{"formula": "non-crystalline InGaZnO4 formed by cooling at 3 kelvin per picosecond", "case": "O atom (bonded to 2 In and 1 Zn; 3.72 Å from the defect) at an O vacancy holding one H (charge +1; as H on metal; the missing O was bonded to 2 In and 1 Ga; nearest metals Ga at 1.9 Å, In at 2.0 Å, In at 2.4 Å, Ga at 3.3 Å and Zn at 3.4 Å)", "xc": "DFT (r2SCAN)", "remark": "not checked against measurements; a learned potential made the glass; without the cell's charged background, about 0.2 eV higher per unit of positive charge; with the core hole its sign may differ", "O 1s binding energy shift without final-state effects, relative to the O average in the defect-free film [eV]": -0.41, "O 1s binding energy shift without final-state effects, relative to the same atom in the absence of the defect [eV]": 0.04}